First-principles data

With hybrid DFT (HSE06), we obtain for W_i in sapphire (aluminum(III) oxide) (spin magnetic moments of 1 and 0 μB in charge states +5 and +4, respectively) (remark: one charge is never the lowest (negative U); the same atoms are lower as another defect; it has rearranged away from the named sites; an unsure charge correction) a transition level above valence band (+5/+4) of 2.73 eV and a transition level below conduction band (+5/+4) of 5.38 eV.